Formula & Space group & Case & Functional & Remark & Result & experiment \\
\hline
RhCo₄ & I4/m & - & LAK & - & calculated band gap 0.00 eV & - \\
FeAlGe & I4mm & - & DFT-PBEsol & without LO-TO splitting & highest zone-center phonon frequency 398 cm-1 & - \\
La2PdAgO6 & R-3 & - & DFT-r2SCAN & - & volume 13.3 Å³/atom & - \\
Zn₃Sn₃Se₅Te & P3m1 & - & BLYP & - & calculated band gap 0.00 eV & - \\
NbMg₂N₃ & C2/c & - & revM06 & - & calculated band gap 4.13 eV & - \\
AuHfB₄ & P6/mmm & - & mBEEF & - & density of states within about 0.2 eV of the Fermi level 0.306 states/eV per atom & - \\
WV₂HfO₁₀ & P4 & at 10 GPa & DFT-HSE06 & - & calculated band gap 2.44 eV & - \\
AuAg₂Sb₄ & C2/m & - & MS-PBEl & - & density of states within about 0.2 eV of the Fermi level 0.474 states/eV per atom & - \\
AuCuTa₆ & P4/mmm & - & PET-OMAD-S (machine-learned potential) & - & elastic constant C44 67.82 GPa; Poisson's ratio (Hill average) 0.381 & - \\
InAu₂Gd₂ & P4/mbm & - & DFT-r2SCAN & - & net magnetic moment 3.00 μB/atom & - \\
NaSeO₂F & P2₁/m & - & DFT-r2SCAN & - & mean electron effective mass 1.68 m_e & - \\
C₆H₉N₅Pd & P1̄ & at 2 GPa & optB88-vdW & - & calculated band gap 2.78 eV & - \\
CdGeAs₂ (cadmium germanium arsenide) & P4̄m2 & - & DFT-PBEsol & - & elastic Debye temperature 227.0 K & CdGeAs2 (I-42d): Debye temperature = 253 K (single crystal) \\
Sn₆Ru₅Co & C2/m & - & DFT-HSE06 & - & density of states within about 0.4 eV of the Fermi level 0.333 states/eV per atom; spin polarisation near the Fermi level -29.20 %; largest spin moment on one atom 2.002 μB & - \\
Sc3NiZn2 & P-3m1 & at 6 GPa & vdW-DF2 & - & density of states within about 0.2 eV of the Fermi level 0.741 states/eV per atom & - \\
stibnite (antimony trisulfide) & - & +1.5% shear strain between [001] and [010] & DFT (LDA) & - & hole mass (harmonic mean over directions) 0.979 m_e & - \\
Nb₆Ta₂Ti & P3̄1m & - & DFT-r2SCAN & - & volume 17.9 Å³/atom & - \\
B₂NSb & - & sheet & DFT-PBEsol & - & electron affinity 4.44 eV & - \\
Al₂MoTi₃ & P3̄m1 & +0.75% uniaxial strain along [0001] & vdW-DF-C09 & - & calculated band gap 0.00 eV & - \\
Ti3SeTe5 & P3m1 & - & rev-vdW-DF2 & - & density 6.184 g/cm³; mean distance to the nearest neighbour 2.720 Å; lattice constant a 3.709 Å; lattice constant c 19.40 Å; mean distance from the Ti site to its 6 nearest neighbours 2.733 Å & - \\
ZnSn₂PbTe₄ & P4mm & at 8 GPa & WC & - & density of states within about 0.2 eV of the Fermi level 0.242 states/eV per atom & - \\
LiNCO & R3m & - & DFT-HSE06 & doubtful & hole mass (harmonic mean over directions) 1.918 m_e & - \\
TaZr₅ & P6̄2m & - & WC & - & density of states within about 0.2 eV of the Fermi level 1.400 states/eV per atom & - \\
ordered In₀.₄Ga₀.₆P & Cm & - & DFT-PBEsol & - & formation energy -0.31 eV/atom & - \\